Calculated properties

[r²SCAN+D3(BJ)] Ta4Te7S (space group Pm, #6) (remark: doubtful: it includes the strain energy of another functional's geometry): energy of mixing from TaS2 and TaTe2 in the R3m structure = -4.270 meV/atom